## interstitial carbon near the interface of nitridated SiO2 on 4H-polytype SiC(11-20), 0.9 Å into the amorphous SiO2 from interface 2, bonded to 1 N at charge +2, bonded to 1 H + 1 O + 2 Si at charge -2
HISS results
remark: one site in one model; one charge is only metastable; includes a wider rearrangement of the stack; the defect moves or rebonds away from this site; the same calculation in HSE06 missed its lab check
ε(-1/-2) − E_VBM, 4H-SiC: 4.17 eV